Calculated properties

Compound  System  Method  Remark  Result
CH$_{3}$N(CH$_{2}$)CH$_{3}$ adsorbed on the Rh(111) surface  -  RPBE//rev-vdW-DF2  the same calculation in rev-vdW-DF2 missed its lab check  reaction energy to form it from the gases CH$_{4}$, NH$_{3}$ and H$_{2}$ 3.43 eV
BHBr adsorbed on Mo(321)  -  rev-vdW-DF2  this method missed its lab check; some starts fell apart, so it may be short-lived  reaction energy to form it from the gases BH$_{3}$, HBr and H$_{2}$ -2.97 eV
CH3C(C)CH2 adsorbed on Ru(10-11)  -  r2SCAN+rVV10//rev-vdW-DF2  the same calculation in rev-vdW-DF2 missed its lab check  formation energy referenced to gas-phase CH$_{4}$ and H$_{2}$ 2.45 eV
CH$_{3}$C(O)CHCCHCH adsorbed on the Ir(111) surface  -  rev-vdW-DF2  this method missed its lab check  reaction energy to form it from the gases CH$_{4}$, H$_{2}$O and H$_{2}$ 5.04 eV
Cl_O in low-density a-InGaZnO$_{4}$ (4.75 g/cm³)  oxygen position formerly bound to gallium (1.82 Å) and indium (2.06, 2.11 Å), electron chemical potential at the CBM, atomic references ½Cl$_{2}$ and ½O$_{2}$  r2SCAN  a learned potential made the glass; not checked against measurements; one site in one model; the ion has left its site, so it's more like an interstitial near a neutral vacancy  formation energy at charge -1 2.10 eV
Co(CO) adsorbed on Co(0001)  -  rev-vdW-DF2  this method missed its lab check  E$_{form}$ using solid Co and CH$_{4}$, H$_{2}$O and H$_{2}$ gases as references 2.06 eV
cyclo[CH(SiCl$_{2}$)CHCHCHCH] adsorbed on Si-terminated C54-TiSi$_{2}$(111)  -  optB88-vdW//rev-vdW-DF2  the same calculation in rev-vdW-DF2 missed its lab check  reaction energy of formation from gaseous HCl, SiH$_{4}$, CH$_{4}$ and H$_{2}$ 3.09 eV
Al(Me-amd)(CH3) adsorbed on Al-terminated θ-CuAl2(001) precovered with 8.2 N per nm²  1.46 nm² cell, Me-amd: N,N'-dimethylacetamidinate  RPBE//rev-vdW-DF2  the same calculation in rev-vdW-DF2 missed its lab check on clean surfaces; the surface itself rearranges; the search may have missed a lower arrangement of the layer; may include a further rebuilding of the surface  E$_{form}$ using solid Al and CH$_{4}$, NH$_{3}$ and H$_{2}$ gases as references 4.69 eV
adsorbed cyclo-CH(Si)CHCHCHCH on hexagonal MoSi$_{2}$(10-11) with Si termination  -  RPBE//rev-vdW-DF2  the same calculation in rev-vdW-DF2 missed its lab check  reaction energy to form it from the gases SiH$_{4}$, CH$_{4}$ and H$_{2}$ 5.82 eV
interstitial O$_{2}$ molecule in a-InGaO with In:Ga = 1:5  void-adjacent site, q = 0 geometry: triplet O$_{2}$, no metal bond on one O, d(O–Ga) = 2.34 Å for the other, E$_{F}$ = E$_{CBM}$, referenced to gas-phase O$_{2}$  HSE06  a learned potential made the glass; not checked against measurements, and a related check on crystals missed; without dispersion; one site in one model  formation energy at charge 0 1.22 eV; formation energy at charge -1 -0.21 eV; formation energy at charge -2 -0.92 eV